Calculated properties

According to r²SCAN, Ca_i^{0} in triclinic Ca3IrSn3 in P-1 (supercell of 28 atoms) has a near-Fermi-level density of states (DOS, window half-width ≈ 0.4 eV) of 0.359 states/eV per atom.

At the GGA-PBEsol level, a (001) film of CaPdIn2 (about 8 Å thick, with Cd for the outermost In) shows a calculated E_gap of 0.00 eV.

At the r2SCAN+D3(BJ) level, a (100)-oriented surface of monoclinic In5P3Sb2 in C2 (slab thickness = 14.5 Å) shows an electron affinity χ of 3.42 eV.

At the GGA-PBEsol level, a (001)-oriented surface of orthorhombic Au6MgZn5 in Immm (slab thickness = 19.7 Å) shows a near-Fermi-level density of states (DOS, window half-width ≈ 0.2 eV) of 0.271 states/eV per atom.

At the HSE06 level, a (110)-oriented surface of monoclinic Pt3Si (slab thickness = 4.5 Å) shows an E_vac − EF of 5.39 eV.

According to r²SCAN, Sb_Mo (site 2 of 2) in orthorhombic Mo2Se8TaTi in Pmm2 (sublattice concentration 1/8) has a near-Fermi-level density of states (DOS, window half-width ≈ 0.4 eV) of 0.433 states/eV per atom.

According to r2SCAN+SOC, C_N in orthorhombic NTiZr in Pmmn (sublattice concentration 1/8) has a near-Fermi-level density of states (DOS, window half-width ≈ 0.4 eV) of 0.657 states/eV per atom.

According to HSE06, a (100)-oriented surface of tetragonal GeScTe in P4/nmm (slab thickness = 17.2 Å) has a calculated E_gap of 0.00 eV.